Computed values

crystal; space group; case; method; remark; result
fluorinated α-Al₂O₃(1-102) with 8.2 terminal F and 8.2 μ-F per nm²; -; etch step *AlF + HF(g) → *AlF-F + H (on 1 O), where F is shared with Al and Al (HF splitting its H-F bond), at a site with one Al that starts bonded to O at 1.83, O at 1.85, O at 1.88, O at 1.94, O at 2.00 and F at 1.93 Å, 1.22 nm² cell; HSE06-D3(BJ)//r²SCAN+rVV10; the surface is metastable, as it has a lower form; "calculated gap of the thin slab with its surface states (before the step) 7.51 eV; highest occupied level of the slab (before the step, relative to vacuum) -12.46 eV; lowest unoccupied level of the slab (before the step, relative to vacuum) -4.95 eV"
Pt(CH₂CHCH₂)₂* → Pt(CH₂CHCH₂)(CH₂CCH₂)* + H* on Pt(111); -; -; RPBE//rev-vdW-DF2; this method puts whole depositions too far uphill; reaction energy (each species adsorbed separately) 0.10 eV
(101) face of α-cristobalite (SiO₂) bearing 4.9 single silanols (≡Si–OH) per square nanometre; -; "reaction O-SiH2(NHtBu)* + H2O2 → O-SiH(NHtBu)(OH)* + H2O (oxidant's insertion; following O-H* + SiH2(NHtBu)2 → O-SiH2(NHtBu)* + tBuNH2; the grafted Si is bonded to one O of the surface), cell area 1.63 nm²"; HSE06-D3(BJ)//r²SCAN+rVV10 with a ωB97M-V cluster correction; not checked against measurements; "adsorption energy before reaction (negative if bound) -0.73 eV; reaction energy (from the separated reactants to the separated products) -4.80 eV; reaction energy (from the separated reactants to the adsorbed products, before desorption) -5.53 eV; desorption energy of the gaseous product 0.74 eV"
bimolecular gas-phase insertion step SiHCl + TiI₄ → Ti(SiHClI)I₃; -; -; ωB97X-D3(BJ); -; "Ti-I distance (broken bond, in the product) 3.98 Å; Ti-I Mayer bond order (broken bond, in the product) 0.07; Ti-Si distance (new bond in the product) 2.49 Å; Ti-Si Mayer bond order (new bond in the product) 0.91; Si-I distance (new bond in the product) 2.42 Å; Si-I Mayer bond order (new bond in the product) 1.15"
*HfH(NH)Cl → *Hf(NH)Cl + *H on the Hf/N-terminated HfN(100) facet; -; -; RPBE//rev-vdW-DF2; this method puts whole depositions too far uphill; reaction energy (each species adsorbed separately) 0.37 eV
Al₃Ni₂; P-3m1; D5₁₃, tension along [0001] with the transverse and shear stresses relaxed to zero; r²SCAN; -; "transverse strain (perpendicular to the load and to [2-1-10], at 1% tensile strain) -0.2 %; transverse strain (perpendicular to the load and to [2-1-10], at 2.5% tensile strain) -0.5 %; transverse strain (perpendicular to the load and to [2-1-10], at 5% tensile strain) -1.0 %; transverse strain (perpendicular to the load and to [2-1-10], at 7.5% tensile strain) -1.4 %; transverse strain (perpendicular to the load and to [2-1-10], at 10% tensile strain) -1.9 %; transverse strain (perpendicular to the load and to [2-1-10], at 12.5% tensile strain) -2.4 %"
polar orthorhombic (Pca21) HfO2 with Sc on 6.25% of the cation sites and compensating vacancies on 1.56% of the O sites; -; (111) film at -3% biaxial strain, one quasi-random Hf30Sc2O63 cell, uniform polarization reversal through the tetragonal structure; HSE06 on r²SCAN+rVV10 geometries; -; calculated band gap (at the transition state) 5.42 eV
the gas-phase ligand exchange Hf(CH3O)4 + SiH2Cl2 → Hf(CH3O)3Cl + SiH2ClOCH3; -; -; ωB97M-V//ωB97X-D3(BJ); -; "Eckart tunneling factor at the highest transition state (100 °C) 1; Eckart tunneling factor at the highest transition state (200 °C) 1; Eckart tunneling factor at the highest transition state (300 °C) 1; Eckart tunneling factor at the highest transition state (400 °C) 1"
Ga_As near the interface of pseudomorphic In₀.₅Ga₀.₅As on InP(001); -; In₀.₅Ga₀.₅As side of interface 1, d = 6.7 Å, NN = 2 Ga + 2 In; HSE; "one site in one model; one charge is only metastable; this method missed its lab check"; "transition level above valence band of In0.5Ga0.5As (-1/-2) 0.76 eV; transition level below conduction band of In0.5Ga0.5As (-1/-2) -0.24 eV; transition level above valence band of InP (-1/-2) 1.22 eV; transition level below conduction band of InP (-1/-2) 0.10 eV"
amorphous In-Zn oxide (In:Zn = 1:2); -; "O atom (bonded to 2 In and 1 Zn; 3.09 Å from the defect) at interstitial H (charge -1; as H on metal; nearest metals Zn at 1.7 Å, In at 2.0 Å, Zn at 2.7 Å, In at 2.8 Å and Zn at 2.9 Å)"; r²SCAN; "not checked against measurements; a learned potential made the glass; usually not the lowest form at this charge; includes a lasting rearrangement of the glass; without the cell's charged background, about 0.2 eV higher per unit of positive charge; with the core hole its sign may differ"; "initial-state O 1s binding-energy shift (relative to its element's mean in the defect-free film) -0.24 eV; initial-state O 1s binding-energy shift (relative to the same atom without the defect) 0.17 eV"
H-terminated Si(100)-(2×1) (one H per dimer atom); -; "band of the rock of CH3 bonded to Si (the 3rd highest in wavenumber of 3 such; one mode per cell) at the reacting site after the step Si-H* + SiMe3(NMe2) → Si-SiMe3* + HNMe2, 1.2 nm² surface cell"; r²SCAN+rVV10; the product may have lower forms; "harmonic wavenumber 667 cm-1; harmonic wavenumber with D in place of H 502 cm-1"
reaction Mo((CH3)3CN)2(N(CH3)2)2* → Mo(CH3C(CH2)(CH3)N)((CH3)3CN)(N(CH3)2)2* + H* on Si-terminated Mo5Si3(110); -; -; rev-vdW-DF2; this method puts whole depositions too far uphill; reaction energy (each species adsorbed separately) -0.40 eV
wurtzite-structure AlN containing 4.17 at.% beryllium and 4.17 at.% titanium relative to total cations; -; zero stress, one Al₄₄Be₂Ti₂N₄₈ special quasirandom structure (SQS); r²SCAN; the same calculation in r2SCAN+rVV10 missed its lab check; electromechanical coupling kt² 6.6 %
(0001) surface of β-Si₃N₄ with NH₂ and NH coverages of 6.0 and 6.0 nm⁻²; -; "C atom (in C8H20N3W; bonded to N and 3 C; one of 2 alike) of the adsorbed product of the step N-W(NtBu)2(NMe2)* + NH3 → N-W(NtBu)2(NH2)* + HNMe2 (earlier: W(NtBu)2(NMe2)2 binds at N-H and loses NMe2 as HNMe2), adsorbate coverage of 0.67 per nm²"; r²SCAN on r²SCAN+rVV10 geometries; the product may have lower forms; "Bader charge of C (ground state) 0.46 e; Bader charge of C (with the core hole, counting its charge) -0.66 e; adsorbate's gain of Bader electrons with the core hole (which overstates the charge transfer) 0.13; range of the initial-state C 1s shifts over the like atoms (highest less lowest) 0.13 eV"
Al2SbAs; P-4m2; P on Sb's site, an ordered alloy, with the pure elements as reservoirs; rev-vdW-DF2 with HSE06 band edges; not checked against measurements; "formation energy with Fermi level in mid gap -1.05 eV; most stable charge with Fermi level in mid gap 0.00 e"
(-111) surface of monoclinic ZrO₂, hydroxylated with 4.5 bridging OH per nm²; -; reaction O-H* + Ti(OiPr)4 → O-Ti(OiPr)3* + iPrOH (first ligand exchange), cell area 1.33 nm²; rev-vdW-DF2//r²SCAN+rVV10; "not checked against measurements; includes a rearrangement of the surface"; adsorption energy before reaction (negative if bound) -2.89 eV